We ran HSE06 hybrid DFT on a twofold-coordinated N with a dangling bond (bonded to two Si) near the Si₃N₄/Si(001) interface (1.6 Å into the amorphous Si3N4 from interface 1, total charge 0, reaction: N-H + H′2 → N-H′ + HH′) (remark: one path at one site in one model; an end point may not be fully relaxed; more than one step, with one saddle converged; not checked against measurements) and found that its energy of the transition state relative to the neutral passivated site alone and H2 in the gas is 2.90 eV.
When an N-Si2 dangling bond near the polar GaN/Si₃N₄ interfaces (2.7 Å into the amorphous Si3N4 from interface 1, the Ga face, (0001), of GaN against Si3N4, total charge 0, reaction: N-H + H′2 → N-H′ + HH′) is calculated with r2SCAN meta-GGA (remark: one path at one site in one model; the bonds that change differ from those named; more than one step, with one saddle converged; not checked against measurements), the energy of the transition state relative to the neutral passivated site alone and H2 in the gas is 2.11 eV.
We ran HISS on a dangling bond on an N atom bonded to three Ga, near the Al₂O₃–Al₀.₂₅Ga₀.₇₅N(0001) interface (1.0 Å into the Al0.25Ga0.75N from interface 2, the N face, (000-1), of Al0.25Ga0.75N against Al2O3, total charge 0, reaction: N-H + H′2 → N-H′ + HH′) (remark: one path at one site in one model; more than one step, with one saddle converged; not checked against measurements) and found that its energy of the transition state relative to the neutral passivated site alone and H2 in the gas is 2.96 eV.
We ran r2SCAN meta-GGA on an Al dangling bond (backed by three N) near the interface of Si₃N₄ on the polar faces of Al₀.₂₅Ga₀.₇₅N (0.7 Å into the Al0.25Ga0.75N from interface 1, the metal face, (0001), of Al0.25Ga0.75N against Si3N4, total charge 0, reaction: Al-H + H′2 → Al-H′ + HH′) (remark: one path at one site in one model; more than one step, with one saddle converged; not checked against measurements) and found that its energy of the transition state relative to the neutral passivated site alone and H2 in the gas is 1.74 eV.
When a Ga dangling bond (backed by three N) near the interface of SiO2 on the polar faces of GaN (0.7 Å into the GaN from interface 1, the Ga face, (0001), of GaN against SiO2, total charge 0, reaction: Ga-H + H′2 → Ga-H′ + HH′) is calculated with r2SCAN meta-GGA (remark: one path at one site in one model; an end point may not be fully relaxed; more than one step, with one saddle converged; not checked against measurements), the energy of the transition state relative to the neutral passivated site alone and H2 in the gas is 1.18 eV.
We ran r2SCAN meta-GGA on near-interface trivalent silicon (two Si back bonds, one O back bond), HfO₂/SiO₂ bilayer on Si(001) (0.6 Å into the Si from interface 1, the upper (001) face of Si against SiO2, total charge 0, reaction: Si-H + H′2 → Si-H′ + HH′) (remark: one path at one site in one model; more than one step, with one saddle converged; the same calculation in HSE06 missed its lab check) and found that its energy of the transition state relative to the neutral passivated site alone and H2 in the gas is 2.35 eV.
We ran HISS on a Si dangling bond (backed by two C and one N) near the interface of nitrided SiO2 on 4H-SiC(11-20) (0.6 Å into the 4H-SiC from interface 1, total charge 0, reaction: Si-H + H′2 → Si-H′ + HH′) (remark: one path at one site in one model; an end point may not be fully relaxed; the same calculation in HSE06 missed its lab check) and found that its energy of the transition state relative to the neutral passivated site alone and H2 in the gas is 2.78 eV and its energy of the final state relative to the neutral passivated site alone and H2 in the gas is 0.78 eV.